Al4Pt3Sr2Si (P-4m2); r²SCAN; hyperbolic window width 0.00 eV; average interband ε₂ between 800 and 2500 nm 34
Zn6Mg3Sr2 (Cmmm); r²SCAN; hyperbolic window width 0.00 eV; average interband ε₂ between 800 and 2500 nm 42